{"compound": "SmPd2Au3", "space_group": "C222_1", "method": "r²SCAN", "E_f [eV per atom]": -0.67}